Q: What does r2SCAN give for trigonal Al$_{6}$IrNb$_{4}$Rh in #164?
A: The a-axis length is 5.186 Å, the lattice parameter c is 7.934 Å, the crystal density is 7.445 g cm⁻³ and the average nearest-neighbor distance is 2.600 Å.